V2S3Se (P3m1), on the lattice of Cr2S3Se; LDA (VWN); magnetic moment 0.0 Bohr magnetons per atom
MnNbCo4 (F-43m); r²SCAN; magnetic moment 1.5 Bohr magnetons per atom